amorphous In-Ga-Zn oxide (In:Ga:Zn = 1:1:4), O atom (bonded to 1 Ga and 3 Zn; 3.95 Å from the defect) at interstitial H (charge -1; as a hydroxyl; nearest metals In at 2.5 Å, Zn at 2.7 Å, Zn at 2.7 Å, Zn at 2.7 Å and Zn at 2.7 Å) by LAK on r2SCAN geometries (remark: such values missed their lab check; a learned potential made the glass; metals trap two of the electrons, and in HSE06 such forms are almost never as stable as charge +1; includes a lasting rearrangement of the glass) => electric quadrupole coupling constant C_Q of the O-17 nucleus 1.24 MHz
SiO2 on 4H-SiC(0001) and (000-1) (model 4), C atom (bonded to 1 H at 1.09 Å and 3 C at 1.63 to 1.65 Å; 1.5 Å from the defect's centre; 0.9 Å into the 4H-SiC from the interface at the Si face (0001) of 4H-SiC) at a regular C-C bond with added H (charge +1; 0.2 Å into the 4H-SiC from the interface at the Si face (0001) of 4H-SiC) in a stack by r2SCAN ΔSCF on HSE06 geometries (remark: atoms' shifts narrowly missed their lab check; one small model of the interface; the passivant doesn't stay bonded at the defect) => C 1s binding energy shift with respect to the same atom without the defect 0.53 eV
amorphous gallium-zinc oxide (5:1 Ga:Zn), O atom (bonded to 2 Ga and 1 Zn at 1.86 to 2.04 Å) (the higher in coupling of 2 such), defect-free, quenched sample 2 by HSE06 on r2SCAN geometries (remark: such values missed their lab check; a learned potential made the glass) => electric quadrupole coupling constant C_Q of the O-17 nucleus 5.77 MHz
gallium monoarsenide (GaAs) [P6_3mc], prismatic SF lying in the (11-20) plane, with a shift of 1/2[1-101], repeated every 30 Å by HSE06 on r2SCAN geometries (remark: not checked against measurements) => calculated energy gap Eg of the pristine crystal (no fault) 1.349 eV
gaseous PdO2⁻, doublet, anion of: palladium dioxide by ωB97M-V//ωB97X-D3(BJ) (remark: a ground state's spin is unsure; spin-contaminated) => change in electronic energy from doublet to quartet 0.05 eV
CH3CH(CH3)CH(CH3)CH3* dissociation to CH3CH(CH3)C(CH3)CH3* + H* at the (0001) surface of ruthenium by harmonic transition-state theory on RPBE//rev-vdW-DF2 => base-10 logarithm of the per-site reverse rate constant in s⁻¹ at 300 °C and unit coverages 8.2, log10 of the reactive sticking coefficient at 300 °C -18.5
reduced-density amorphous InGaZnO4 (ρ = 5.24 g cm⁻³), O atom (bonded to 2 Ga and 1 Zn; 3.72 Å from the defect) at interstitial H (charge +1; as a hydroxyl; nearest metals In at 2.6 Å, Zn at 2.7 Å, Zn at 2.7 Å, Zn at 2.7 Å and Ga at 3.3 Å) by HSE06 on r2SCAN geometries (remark: such values missed their lab check; a learned potential made the glass) => electric quadrupole coupling constant C_Q of the O-17 nucleus 5.60 MHz
magnesium monoxide (MgO), Sn_{Mg}, charge +2, no free-carrier scattering, 1e20 defects/cm³ by HSE06 (partly with r2SCAN force constants) + T-matrix and Boltzmann transport (remark: the same calculation in r2SCAN missed its lab check on dopants that give free carriers) => average phonon-defect scattering rate at 2 THz due to the mass difference only 2.3 ns⁻¹, average phonon-defect scattering rate at 3 THz due to the mass difference only 29 ns⁻¹, average phonon-defect scattering rate at 4 THz due to the mass difference only 370 ns⁻¹, average phonon-defect scattering rate at 6 THz due to the mass difference only 70 ns⁻¹, average phonon-defect scattering rate at 8 THz due to the mass difference only 29 ns⁻¹, average phonon-defect scattering rate at 12 THz due to the mass difference only 21 ns⁻¹
B2Ir3Lu [P6/mmm], (10-11) top surface, current along [-12-10], single crystal with fully diffuse surfaces by RPBE + a Boltzmann size-effect model (remark: not checked against measurements; its bulk resistivity comes from a calculation that missed its lab check; the phonons aren't converged; the lattice has imaginary phonons at 295 K in one or more functionals) => thin-film resistivity at 295 K and 5 nm thickness 152 μΩ·cm, thin-film resistivity at 295 K and 10 nm thickness 133 μΩ·cm, thin-film resistivity at 295 K and 20 nm thickness 124 μΩ·cm
polar orthorhombic (Pca21) ZrO2 with Gd on 6.25% of the cation sites, Si on 3.12% of the cation sites and compensating vacancies on 1.56% of the O sites, stress-free, one quasi-random Zr29Gd2SiO63 cell, single domain, axis 1 the long one and 3 along the polarization as counted from fluorite by PBEsol (remark: not checked against measurements; functionals disagree widely) => piezoelectric charge coefficient (d33) -0.6 pm/V, d33,f piezo coefficient of a clamped thin film (c-axis direction) -1.28 pm/V
orthorhombic Pca2₁ Hf0.5Zr0.5O2, (111) film at +1% biaxial strain, one quasi-random Hf16Zr16O64 cell, single domain, axis 1 the long one and 3 along the polarization as counted from fluorite by PBEsol (remark: not checked against measurements) => C11 351 GPa, C22 380 GPa, C33 373 GPa, C23 123 GPa, C13 103 GPa, C12 133 GPa
magnesium- and titanium-codoped wurtzite AlN, with 16.7% and 16.7% of cation sites occupied, respectively, (0001) film at -2% biaxial strain, one quasi-random Al32Mg8Ti8N48 cell, single domain by LDA (remark: not checked against measurements) => C11 348 GPa, C12 164 GPa, C13 130 GPa, C33 305 GPa, C44 86 GPa
antiparallel bilayer of H-MoTe2 in AbA CbC stacking, sites lettered from the bottom, anions in capitals by rev-vdW-DF2 (remark: not checked against measurements) => interlayer shear mode frequency in the rigid-layer approximation 9.9 cm-1, ω_LBM (rigid layers) 21.9 cm-1
gaseous CuI2⁺, triplet, cation of: copper diiodide by ωB97X-D3(BJ) (remark: a ground state's spin is unsure) => Cu Hirshfeld charge 0.36 e, Hirshfeld charge on each I atom 0.32 e, Hirshfeld spin on Cu 0.17, Hirshfeld spin on each I 0.92
dissociation step *CH3C → *CH3 + *C on the Al-terminated (110) facet of Al3Ta by harmonic transition-state theory on rev-vdW-DF2 (remark: this method missed its lab check on barriers) => log10 of the forward rate constant in s⁻¹ at 200 °C -7.1, log10 of the forward rate constant in s⁻¹ at 300 °C -3.6, log10 of the forward rate constant in s⁻¹ at 400 °C -1.0
nickel monosilicide (NiSi) [Pnma], Pd_{Si} by r²SCAN (remark: not checked against measurements; may not be converged with the cell's size) => Pd impurity formation energy, referenced to bulk Pd and bulk Si 1.18 eV
step in which adsorbed CH2CCCHCHC and adsorbed O react to give adsorbed CHCCCHCHC and adsorbed OH on Ir(211) by rev-vdW-DF2 (remark: not checked against measurements) => reaction energy with each species adsorbed separately -0.04 eV
EI fragmentation pathway TiBr + e⁻ → Ti⁺ + Br + 2e⁻ (gas phase) by r2SCAN-D4//ωB97X-D3(BJ) (remark: not checked against measurements; includes a large, rough spin-orbit shift) => thermochemical onset at 0 K 10.65 eV
SiOC(CH3)(CHC(CH3)(O)) adsorbed on Cu(111) by rev-vdW-DF2 (remark: some starts fell apart, so it may be short-lived) => smallest bond length between Si of the adsorbate and Cu of the surface 2.23 Å, maximum C-C bond length within the adsorbate 1.50 Å, d_max(C-O) within the adsorbate 1.35 Å, r(O–Si) within the adsorbate 1.68 Å
Rh(EtCp)(cod) adsorbed on Rh(111), cod: 1,5-cyclooctadiene by RPBE//rev-vdW-DF2 (remark: the same calculation in rev-vdW-DF2 missed its lab check) => adsorption energy E_ads (negative = bound) 0.37 eV, E_f [reference phases: Rh(s), CH4(g), H2(g)] 17.73 eV
amorphous indium-zinc oxide (1:1 In:Zn), O atom (bonded to 2 In and 2 Zn at 1.96 to 2.26 Å), defect-free, quenched sample 1 by LAK on r2SCAN geometries (remark: such values missed their lab check; a learned potential made the glass; the sign means little, as η is near 1) => electric quadrupole coupling constant C_Q of the O-17 nucleus -0.87 MHz
hydroxylated α-Al2O3(0001) with a bridging OH density of 15.3 nm⁻², band of the O-H stretch of OH bonded to two Al (the higher in wavenumber of 2 such; 3 modes per cell) at the reacting site before the step O-H* + HfI4 → O-HfI3* + HI, 1.4 nm² cell by PBEsol (remark: not checked against measurements; rough, from few k-points) => IR band intensity per simulation cell (sum over both field directions parallel to the surface) 13 km/mol
amorphous SiO2 bearing 4.1 OH groups per square nanometer, C atom (in a molecule with no bond to the surface; bonded to 2 O and C) of intact adsorbed tBuCOOH, coverage 0.69 per nm² by r2SCAN on r2SCAN+rVV10 geometries (remark: one small patch, and a learned potential made the glass; the surface is metastable, as it has a lower form; less sure, as electrons probably drifted into a level that the hole pulls down) => Bader charge on C in the core-hole state, including the charge of the hole 0.48 e, extra electrons in the adsorbate's Bader volumes with the core hole relative to the ground state (overestimate of charge transfer) 0.10
antiparallel bilayer of SnS2 with its upper layer shifted 5/12 of the cell's long diagonal from AbC CbA stacking, under a vertical pressure of 2 GPa, sites lettered from the bottom, anions in capitals, AbC AcB is at 1/3 by r2SCAN+rVV10 (remark: not checked against measurements) => energy (enthalpy) with respect to AbC AcB stacking 19.22 meV per unit cell, vdW gap d_vdW (atomic plane to atomic plane) 2.852 Å, ΔV (top vacuum − bottom vacuum) 15.9 mV